DFT results

According to r²SCAN, a lutetium-on-tin substitution in pyrite-type tin(IV) oxide [Pa-3] (on 1 of 8 sublattice sites) has a total spin moment ms of the cell of 1 μ_B and a largest single-site spin moment (m_max) of 0.082 μ_B.
According to HSE06, the (010) face of orthorhombic PuOsB4 [Cmmm] (film 9.4 angstroms in thickness) (remark: not the ground state) has a DOS within ~0.2 eV of EF of 0.174 states/eV per atom, an electron spin polarization in an energy window around EF of 9.06 % and a largest single-site spin moment (m_max) of 4.485 μ_B.